Computed values

Calculations on the RP-type layered perovskite Ba4Zr3O10 ((001) film at -2% biaxial strain, space group Cmce, the ideal Ruddlesden-Popper cell's axes a ≤ b, single domain at 0 K and fixed strain) with DFT (LDA) (remark: not checked against measurements; the Ruddlesden-Popper cell can't hold tilts that may lower it) yield a Tr(ε_static)/3 of 33.5, a total (electronic + ionic) out-of-plane dielectric constant of 28.9, a static dielectric constant along a of 35.8, a static relative permittivity along the b axis of 35.8 and a static dielectric constant along c of 28.9. With B2GP-PLYP-D3(BJ)//ωB97X-D3(BJ), we obtain for the gas-phase dissociative ionization e⁻ + Zr(NH2)(NMe2)2 → Zr(NH2)(NMe2) + NMe2⁺ (rearranged) + 2 e⁻ (remark: not checked against measurements; a ground state's spin is unsure) a thermochemical onset at 0 K of 9.85 eV.